Computed values

compound & symmetry & method & formation energy from the elements [eV per atom] \\
\hline
Sc3SbBi2 & P-3m1 & MACE-MPA-0 (machine-learned potential) & -0.76 \\